Computed values

- Ru3Ni2Co2 in C2/m: GGA-PBEsol formation energy per atom 0.15 eV per atom